Q: What does LAK give for A15 Ti3Ir?
A: The spin moment at the Ti site is 0.37 μB.

Task: estimate the optB86b-vdW result for beta-Ti3Au (Pm-3n).
Answer: spin moment at the Ti site 0.00 μB

Q: What does PBEsol give for LiTi2O4 spinel?
A: The spin moment at the Ti site is 0.00 μB.

Q: What does PBE0 give for cubic TiNiSb (F-43m)?
A: The spin moment at the Ti site is 0.79 μB.

Task: estimate the vdW-DF3-opt2 result for orthorhombic TiPd martensite.
Answer: spin moment at the Ti site 0.00 μB

Q: What does SCAN give for TiAu2 (I4/mmm)?
A: The spin moment at the Ti site is 0.50 μB.

Q: What does LDA give for C14 TiCr2 (P63/mmc)?
A: The spin moment at the Ti site is 0.00 μB and the spin moment at the Cr site is 0.00 μB.

Task: estimate the vdW-DF-cx result for γ-TiAl (P4/mmm).
Answer: spin moment at the Ti site 0.00 μB